Calculated properties

We ran r2SCAN+rVV10 on InSe(0001) [P6₃/mmc] covered by TaN(101̄0) [P6̄2m] and found that its shortest nearest-neighbour distance across the interface is 2.60 Å and its interfacial dipole energy is -0.44 eV. We ran r2SCAN+rVV10 on BP(100) covered by MgO(100) and found that its shortest nearest-neighbour distance across the interface is 1.56 Å and its interfacial dipole energy is -2.67 eV. When SrMg₂N₂(101̄1) covered by NbAs(001) is calculated with r2SCAN+rVV10, the shortest nearest-neighbour distance across the interface is 2.80 Å and the interfacial dipole energy is 1.54 eV. We ran r2SCAN+rVV10 on I41md NbAs(001) on Fm-3m SrS(100) and found that its shortest nearest-neighbour distance across the interface is 3.27 Å and its interfacial dipole energy is 0.59 eV. When Pb₂ZrTiO₆(100) [perovskite (110)] covered by Cu₂GeTe₃(010) is calculated with r2SCAN+rVV10, the shortest nearest-neighbour distance across the interface is 2.90 Å and the interfacial dipole energy is 0.60 eV. When GaAs(100) covered by Ir₂Si(100) is calculated with r2SCAN+rVV10, the shortest nearest-neighbour distance across the interface is 2.41 Å. When I41md NbP(001) on Fm-3m Cs2TeBr6(100) is calculated with r2SCAN+rVV10, the shortest nearest-neighbour distance across the interface is 3.41 Å and the interfacial dipole energy is 0.83 eV. When GaPO₄(0001) covered by hexagonal MoS₂(0001) is calculated with r2SCAN+rVV10, the shortest nearest-neighbour distance across the interface is 2.68 Å and the interfacial dipole energy is -0.68 eV. When 4H SiC(0001)A covered by TbTe(100) is calculated with r2SCAN+rVV10, the shortest nearest-neighbour distance across the interface is 2.17 Å and the interfacial dipole energy is -2.74 eV. When trigonal SiO₂(101̄0) covered by SnO₂(100) is calculated with r2SCAN+rVV10, the shortest nearest-neighbour distance across the interface is 1.66 Å. When PdSe(110) covered by SrSn₂As₂(0001) is calculated with r2SCAN+rVV10, the shortest nearest-neighbour distance across the interface is 2.88 Å and the interfacial dipole energy is -1.82 eV.